Calculated properties

Calculations on a substitutional antimony impurity at the bismuth site in Cu4Sn3Bi (Pmm2) (1 in 4) with HSE06 yield a density of states within about 0.4 eV of the Fermi energy of 0.313 states/eV per atom.
With PBEsol, we obtain for a neutral tantalum antisite on the platinum site (site 4 of 4) in Ta2Pt9In (P4/mmm) (24-atom cell) a density of states within about 0.4 eV of the Fermi energy of 0.515 states/eV per atom.
Calculations on Zr substituting for Nb in Ti3Ta4NbC4 (P3m1) (1 in 4) with r2SCAN yield a density of states within about 0.4 eV of the Fermi energy of 0.626 states/eV per atom.
With TPSS, we obtain for AlB2-type TiB2 (P6/mmm) a density of states within about 0.4 eV of the Fermi energy of 0.141 states/eV per atom.
Calculations on Hf5Co2Au (I4/mcm) with vdW-DF-cx yield a density of states within about 0.4 eV of the Fermi energy of 0.988 states/eV per atom.
Calculations on a neutral Pd vacancy (site 1 of 2) in CaYPd6 (P-6m2) (24-atom cell) with SCAN+rVV10 yield a density of states within about 0.4 eV of the Fermi energy of 0.646 states/eV per atom.
Calculations on In substituting for Al (site 2 of 2) in Hf4Nb2Al3C3 (C2/c) (1 in 6) with PBEsol yield a density of states within about 0.4 eV of the Fermi energy of 0.345 states/eV per atom.
With PBEsol, we obtain for a substitutional nitrogen impurity at the phosphorus site in rock salt indium(III) phosphide (Fm-3m) (1 in 16) a density of states within about 0.4 eV of the Fermi energy of 0.434 states/eV per atom.
Calculations on a substitutional mercury impurity at the zinc site (site 3 of 3) in Zn7Al (P-6m2) (1 in 21) with HSE06 yield a density of states within about 0.4 eV of the Fermi energy of 0.178 states/eV per atom.
Calculations on HfZrTi2N4 (P4mm) with r2SCAN yield a density of states within about 0.4 eV of the Fermi energy of 0.385 states/eV per atom.
Calculations on a substitutional palladium impurity at the cobalt site (site 2 of 4) in ScHf2NbCo8 (R3m) (1 in 24) with PBEsol yield a density of states within about 0.4 eV of the Fermi energy of 1.268 states/eV per atom.
Calculations on a neutral zinc antisite on the iridium site in YIrZn (Cmcm) (36-atom cell) with vdW-DF-cx yield a density of states within about 0.4 eV of the Fermi energy of 0.487 states/eV per atom.
Calculations on Zr6SnGeSi2 (Amm2) with r2SCAN yield a density of states within about 0.4 eV of the Fermi energy of 0.701 states/eV per atom and a mixing energy relative to Zr3GeSi and Zr3SnSi in the Cmmm structure of 6.500 meV per atom.
With optPBE-vdW, we obtain for a substitutional calcium impurity at the ytterbium site in YbRhIn5 (P4/mmm) (1 in 4) (remark: doubtful) a density of states within about 0.4 eV of the Fermi energy of 0.414 states/eV per atom.
With r²SCAN+SOC, we obtain for a substitutional magnesium impurity at the tantalum site in TaB2 (tantalum diboride) (P-3m1) (1 in 18) a density of states within about 0.4 eV of the Fermi energy of 0.290 states/eV per atom.
With HSE06, we obtain for a neutral gold antisite on the platinum site (site 2 of 3) in Mg2Pt5Au (Pbam) (32-atom cell) a density of states within about 0.4 eV of the Fermi energy of 0.556 states/eV per atom.
Calculations on a substitutional tungsten impurity at the iron site (site 5 of 7) in Fe11Co2Pt2Ni (Pmm2) (1 in 22) with r2SCAN yield a density of states within about 0.4 eV of the Fermi energy of 0.637 states/eV per atom, a spin polarisation in the vicinity of the Fermi level of -49.61 %, a total spin magnetic moment of the cell of 71.28 μB and a largest local magnetic moment (spin contribution) of 3.152 μB.
Calculations on a neutral aluminum vacancy (site 2 of 2) in TaPt12Al3 (P4/mmm) (32-atom cell) with TM yield a density of states within about 0.4 eV of the Fermi energy of 0.559 states/eV per atom.
Calculations on a substitutional cobalt impurity at the chromium site (site 2 of 3) in rhombohedral dichromium triselenide (R-3) (25% Co) with r2SCAN yield a density of states within about 0.4 eV of the Fermi energy of 0.425 states/eV per atom, a spin polarisation in the vicinity of the Fermi level of 42.30 %, a total spin magnetic moment of the cell of 9.131 μB and a largest local magnetic moment (spin contribution) of 3.132 μB.
Calculations on a neutral Hf-on-Al antisite in HfGaAl2 (I4/mmm) (36-atom cell) with r2SCAN yield a density of states within about 0.4 eV of the Fermi energy of 0.311 states/eV per atom.
Calculations on a neutral Ta vacancy (site 1 of 2) in NaBa2Ta3O9 (P-3m1) (30-atom cell) with PBEsol yield a density of states within about 0.4 eV of the Fermi energy of 0.420 states/eV per atom.
Calculations on a neutral chromium vacancy in Ta4WCr (P4/mmm) (24-atom cell) with r²SCAN-L yield a density of states within about 0.4 eV of the Fermi energy of 1.025 states/eV per atom.
With HSE06, we obtain for a substitutional palladium impurity at the nickel site (site 2 of 3) in CoNi5 (Cmmm) (1 in 30) (remark: doubtful: the cells may be in different spin or electronic states, so their differences needn't come from the stated change) a density of states within about 0.4 eV of the Fermi energy of 0.335 states/eV per atom, a spin polarisation in the vicinity of the Fermi level of -41.22 %, a total spin magnetic moment of the cell of 34.9 μB and a largest local magnetic moment (spin contribution) of 2.177 μB.
Calculations on TiNiAl2 (P3m1) with r2SCAN yield a density of states within about 0.4 eV of the Fermi energy of 0.621 states/eV per atom.
With r²SCAN+SOC, we obtain for Y3PdIn5 (P31m) a density of states within about 0.4 eV of the Fermi energy of 0.315 states/eV per atom.
With WC, we obtain for a neutral Ga vacancy (site 1 of 3) in Sr2Zn3Ga4Si (P-4m2) (30-atom cell) a density of states within about 0.4 eV of the Fermi energy of 0.340 states/eV per atom.
Calculations on a neutral platinum vacancy in Pt2Pd8Sn (P-1) (33-atom cell) with r2SCAN yield a density of states within about 0.4 eV of the Fermi energy of 1.112 states/eV per atom.
Calculations on Sn substituting for Al (site 2 of 4) in BaCa3Al8 (Cm) (1 in 24) with LDA yield a density of states within about 0.4 eV of the Fermi energy of 0.516 states/eV per atom.
Calculations on a neutral zirconium antisite on the lithium site (site 1 of 2) in Li2MnZrSe4 (P2/m) (32-atom cell) with HSE06 (remark: not the ground state) yield a density of states within about 0.4 eV of the Fermi energy of 0.122 states/eV per atom, a spin polarisation in the vicinity of the Fermi level of -50.46 %, a total spin magnetic moment of the cell of 18.99 μB and a largest local magnetic moment (spin contribution) of 4.577 μB.
Calculations on Ti12PtIn3 (P4/mmm) with r²SCAN+rVV10 yield a density of states within about 0.4 eV of the Fermi energy of 1.264 states/eV per atom.
Calculations on a substitutional chlorine impurity at the selenium site in Y2TeSe (R3m) (1 in 7) with MS-B86bl yield a density of states within about 0.4 eV of the Fermi energy of 0.464 states/eV per atom.
With LDA, we obtain for a neutral Pt vacancy (next to 3 Pt) in Ba2Pt3Ga (Pmm2) (24-atom cell) a density of states within about 0.4 eV of the Fermi energy of 0.465 states/eV per atom.